Task: estimate the GGA-PBEsol result for YErNi6Si4 (yttrium erbium nickel silicide) in #191 (remark: not the ground state).
Answer: density of electronic states g(E) within roughly 0.4 eV on either side of the Fermi level 1.058 states/eV per atom, spin polarisation near the Fermi level -41.11 %, highest spin magnetic moment among all atomic sites 2.567 μ_B and mixing energy relative to YNi3Si2 and ErNi3Si2 in the P6/mmm structure 2.643 meV/atom